Computed values

formula  case  theory  remark  result
bare Pnma-NiSi(010) (b < a, c)  reaction [C4H9S]* + Hf(NMe2)4 → NMe2* + [C4H9S]Hf(NMe2)3 (Hf(NMe2)4 = tetrakis(dimethylamido)hafnium) at a full inhibitor layer of butanethiol (bound by BuSH → C4H9S* + H*; 4.4 per nm²), 1.13 nm² periodic slab, gas held at 10 Pa  transition-state theory on optB88-vdW//r2SCAN+rVV10  not checked against measurements; crowded by its periodic images; from a constrained structure, not a true saddle; the slab has a lower form; with estimated vibrations  log10 of the rate constant from the adsorbed state in s⁻¹ at 250 °C -34.0
uncovered cubic TaN(100) in a distorted form  reaction Ru(acac)3 → C15H20O6Ru* + H* (by C-H scission, on the surface's metal atoms; Ru(acac)3 = tris(acetylacetonato)ruthenium), 1.54 nm² periodic slab, gas held at 10 Pa  transition-state theory on r2SCAN+rVV10  this method missed its lab check on sticking probabilities; a structure isn't fully relaxed; assumes that the H is carried off; crowded by its periodic images; the adsorbed molecule has a nearly broken bond; the ideal slab's distortion is peculiar to this cell; with estimated vibrations  lg(r_net / s⁻¹) per site, competing pathways excluded, T = 150 °C 3.4; lg(r_net / s⁻¹) per site, competing pathways excluded, T = 250 °C 4.0; lg(r_net / s⁻¹) per site, competing pathways excluded, T = 350 °C 4.0; lg(r_net / s⁻¹) per site, competing pathways excluded, T = 450 °C 4.0
clean (0001) facet of Co  reaction MoCl5 → MoCl4* + Cl* at a full inhibitor layer of ethanol (bound by EtOH → C2H5O* + ½ H2; 5.4 per nm²), 1.47 nm² periodic slab, gas held at 10 Pa  transition-state theory on optB88-vdW//r2SCAN+rVV10  not checked against measurements; a product has no bond to the surface, and might desorb; from a constrained structure, not a true saddle; the adsorbed precursor is ionized, so this holds only at about one per cell; the product can fall back, so it assumes a further step that takes 1 s; the top may be a constrained point on the way into the layer; with estimated vibrations  lg(r_net / s⁻¹) per site, competing pathways excluded, T = 250 °C -2.5; lg(r_net / s⁻¹) per site, competing pathways excluded, T = 400 °C -3.1; lg(r_net / s⁻¹) per site, competing pathways excluded, T = 550 °C -5.0
TiN (100), bare  reaction Ru(acac)2(CO)2 → C12H13O6Ru* + H* (by C-H scission, with the H going to the surface's N; Ru(acac)2(CO)2 = bis(acetylacetonato)dicarbonylruthenium) at a full inhibitor layer of bis(dimethylamino)dimethylsilane (bound by SiMe2(NMe2)2 → SiC4H12N* + C2H6N*; 1.1 per nm²), less one molecule per cell,, 1.78 nm² periodic slab, gas held at 10 Pa  transition-state theory on r2SCAN+rVV10  not checked against measurements; with estimated vibrations  Arrhenius activation energy for reaction from the adsorbed state (250 °C) 1.14 eV; log10 of the prefactor of the reaction from the adsorbed state in s⁻¹ at 250 °C 13.1; log10 of the rate constant from the adsorbed state in s⁻¹ at 250 °C 2.1; log10 of the backward rate constant (s⁻¹) at 250 °C 12.4; log10 of the forward turnover frequency in s⁻¹ at 250 °C, neglecting the reverse reaction 2.1
Ru(0001) surface covered by disordered RuO2 with 3.8 OH/nm² (Ru native-oxide model)  reaction RuCpEt(CO)2 → Ru(C5H5)Et(CO)* + CO* (RuCpEt(CO)2 = dicarbonyl(cyclopentadienyl)(ethyl)ruthenium), 1.57 nm² periodic slab, gas held at 10 Pa  transition-state theory on optB88-vdW//r2SCAN+rVV10  r2SCAN+rVV10 missed its lab check on sticking probabilities; its electronic state is in doubt; one patch of a glass that a learned potential made; the product can fall back, so it assumes a further step that takes 1 s; with estimated vibrations  lg(r_net / s⁻¹) per site, competing pathways excluded, T = 150 °C -8.7; lg(r_net / s⁻¹) per site, competing pathways excluded, T = 250 °C -9.9; lg(r_net / s⁻¹) per site, competing pathways excluded, T = 350 °C -10.7; lg(r_net / s⁻¹) per site, competing pathways excluded, T = 450 °C -11.2
clean (111) facet of Rh  reaction HfCl4 → HfCl3* + Cl* at a full inhibitor layer of butanethiol (bound by BuSH → C4H9S* + ½ H2; 7.0 per nm²), 0.99 nm² periodic slab, gas held at 10 Pa  transition-state theory on rev-vdW-DF2//r2SCAN+rVV10  not checked against measurements; a surface atom is drawn up, over an unknown barrier; from a constrained structure, not a true saddle; its electronic state is in doubt; r2SCAN+rVV10's magnetism here may be an artefact; the top may be a constrained point on the way into the layer; with estimated vibrations  log10 of the rate constant from the adsorbed state in s⁻¹ at 250 °C -41.4
amorphous SiO2 with 4.1 OH per nm²  reaction O-[C3H9Si]* + LaCp3 → O-La(C5H5)2* + [C3H9Si]C5H5 (LaCp3 = tris(cyclopentadienyl)lanthanum) at a full inhibitor layer of (dimethylamino)trimethylsilane (bound by SiMe3(NMe2) + H* → SiC3H9* + C2H7N; 2.8 per nm²), 1.45 nm² cell  HSE06-D3(BJ)//r2SCAN+rVV10  not checked against measurements; one patch of a glass that a learned potential made; the slab has a lower form  reaction energy to the adsorbed products, relative to the separated reactants 0.74 eV; ΔE_r for non-interacting reactants going to non-interacting products 0.54 eV
β-Si3N4(0001) with 6.0 OH and 6.0 NH per nm², carrying the product of O-H* + MoCp2H2 → O-MoH(C5H5)2* + H2  reaction MoH(C5H5)2* + H2 → MoH2(C5H5)* + CpH, 1.50 nm² periodic slab, gas held at 10 Pa  transition-state theory on HSE06-D3(BJ)//r2SCAN+rVV10  not checked against measurements; the slab has a lower form; with estimated vibrations  lg(r_net / s⁻¹) per site, competing pathways excluded, T = 150 °C -23.7; lg(r_net / s⁻¹) per site, competing pathways excluded, T = 250 °C -18.7; lg(r_net / s⁻¹) per site, competing pathways excluded, T = 350 °C -15.4; lg(r_net / s⁻¹) per site, competing pathways excluded, T = 450 °C -12.9